Simulation summary

At the HSE06 (partly with r2SCAN force constants) + T-matrix and Boltzmann transport level, carbon incorporated on the oxygen sublattice in beta-Ga$_2$O$_3$ in C2/m (threefold (two tetrahedral Ga neighbors) O site, charge -1, 1 unpaired electron, no free-carrier scattering, 1e20 defects/cm³) (remark: the same calculation in r2SCAN missed its lab check on dopants that give free carriers; the defect's scattering is probably a little low; leaves out scattering by the defect's spin or reorientation; the longest shear waves are probably too slow) shows an avg. phonon-defect relaxation rate 1/τ$_{def}$ (f = 1 THz) of 0.086 ns⁻¹.